DFT results

1. the gas-phase dissociative electron attachment e⁻ + CF2ClBr → CFClBr + F⁻: CCSD(T)//ωB97X-D3(BJ) (remark: not checked against measurements) 0 K thermochemical limit for the reaction 1.52 eV
2. gas-phase dissociative electron attachment e⁻ + Zr(allyl)Cl3 → Zr(allyl)Cl2⁻ + Cl: r²SCAN-D4//ωB97X-D3(BJ) (remark: not checked against measurements) 0 K thermochemical limit for the reaction 3.23 eV
3. gas-phase dissociative ionization e⁻ + MgCpBr → MgBr⁺ + Cp + 2 e⁻: CCSD(T)//ωB97X-D3(BJ) (remark: not checked against measurements) 0 K thermochemical limit for the reaction 11.27 eV
4. gas-phase dissociative ionization e⁻ + GaCl3(NHMe2) → GaCl3 + HNMe2⁺ + 2 e⁻: PBE0-D3(BJ)//ωB97X-D3(BJ) (remark: not checked against measurements) 0 K thermochemical limit for the reaction 9.64 eV
5. the gas-phase dissociative ionization e⁻ + InOF → InO + F⁺ + 2 e⁻: CCSD(T)//ωB97X-D3(BJ) (remark: not checked against measurements) 0 K thermochemical limit for the reaction 21.44 eV
6. F⁻ formation from gaseous AsFCl by electron-induced ion-pair dissociation, leaving AsCl⁺: ωB97M-V//ωB97X-D3(BJ) (remark: not checked against measurements) 0 K thermochemical limit for the reaction 9.92 eV
7. the gas-phase ion-pair formation e⁻ + CrMe → Cr⁺ + CH3⁻ + e⁻: CCSD(T)//ωB97X-D3(BJ) (remark: not checked against measurements) 0 K thermochemical limit for the reaction 8.71 eV
8. dissociative ionization of gas-phase GeF2I2 by electron impact to give GeFI2⁺ + F + 2e⁻: B2GP-PLYP-D3(BJ)//ωB97X-D3(BJ) (remark: not checked against measurements) 0 K thermochemical limit for the reaction 12.94 eV
9. gas-phase ion-pair formation e⁻ + HfMeCl → HfMe⁺ + Cl⁻ + e⁻: PBE0-D3(BJ)//ωB97X-D3(BJ) (remark: not checked against measurements) 0 K thermochemical limit for the reaction 8.02 eV
10. the gas-phase dissociative ionization e⁻ + ZrCl(NH2)2 → ZrCl(NH2)⁺ + NH2 + 2 e⁻: r²SCAN-D4//ωB97X-D3(BJ) (remark: not checked against measurements) 0 K thermochemical limit for the reaction 10.94 eV
11. dissociative ionization of gas-phase SiH4 by electron impact to give SiH3⁺ + H + 2e⁻: ωB97M-V//ωB97X-D3(BJ) (remark: not checked against measurements) 0 K thermochemical limit for the reaction 11.89 eV
12. gas-phase dissociative ionization e⁻ + CF3C≡CF → CF3CC⁺ (rearranged) + F + 2 e⁻, parent molecule: tetrafluoropropyne: r²SCAN-D4//ωB97X-D3(BJ) 0 K thermochemical limit for the reaction 15.70 eV
13. gas-phase ion-pair formation e⁻ + LaEtCl2 → LaEtCl⁺ + Cl⁻ + e⁻: ωB97M-V//ωB97X-D3(BJ) (remark: not checked against measurements) 0 K thermochemical limit for the reaction 7.07 eV
14. the gas-phase dissociative electron attachment e⁻ + BCl(OMe) → B(OMe) + Cl⁻: CCSD(T)//ωB97X-D3(BJ) (remark: not checked against measurements) 0 K thermochemical limit for the reaction -0.50 eV
15. the gas-phase dissociative electron attachment e⁻ + SiF2ClBr → SiFClBr + F⁻: PBE0-D3(BJ)//ωB97X-D3(BJ) (remark: not checked against measurements) 0 K thermochemical limit for the reaction 3.19 eV
16. gas-phase dissociative ionization e⁻ + SiMe2F → SiMe2⁺ + F + 2 e⁻: ωB97M-V//ωB97X-D3(BJ) (remark: not checked against measurements) 0 K thermochemical limit for the reaction 13.12 eV